First-principles data

Mg8Pd2Ag4SnSi (C2/m) was studied in DFT-r2SCAN (remark: doubtful: it includes the strain energy of another functional's geometry), where its mixing enthalpy with respect to R-3m Mg4PdAg2Sn and R-3m Mg4PdAg2Si equals 0.893 meV per atom.